- (001) orthorhombic MgNiO₃ surface (Pnma), 7.3 Å film: PET-OMat-S (machine-learned potential) surface energy 1.04 J/m2
- Sr2Ga3 (Cmcm), (001) surface, 10.8 Å film: LDA (remark: doubtful: it includes the strain energy of another functional's geometry) surface energy 1.03 J/m2